How well do first-principles methods describe β-WB?

Band gap: experiment: 0 eV (β, orthorhombic Bf CrB-type, metallic, no gap) | calculated: optB86b-vdW 0.00 eV; hybrid DFT (HSE06) 0.00 eV; BEEF-vdW 0.00 eV; N12 0.00 eV; RPBE 0.00 eV; optB88-vdW 0.00 eV; DFT (r2SCAN) 0.00 eV; TM 0.00 eV; DFT (PBE) 0.00 eV; LAK 0.00 eV; revTPSS 0.00 eV; PW91 0.00 eV; DFT (PBEsol) 0.00 eV; DFT-LDA 0.00 eV
Resistivity at 300 K: experiment: 86 μΩ cm (β); 25 μΩ cm (β, orthorhombic Bf CrB-type) | calculated: PBEsol + SOC 14 μΩ cm; DFT (PBEsol) 13.28 μΩ cm; DFT (r2SCAN) 13.01 μΩ cm
Young's modulus: experiment: 608 GPa (β, orthorhombic Bf CrB-type) | calculated: DFT (r2SCAN) 525 GPa; DFT (PBEsol) 514 GPa; PET-OMAD-S (machine-learned potential) 445.8 GPa; DFT (PBE) 480 GPa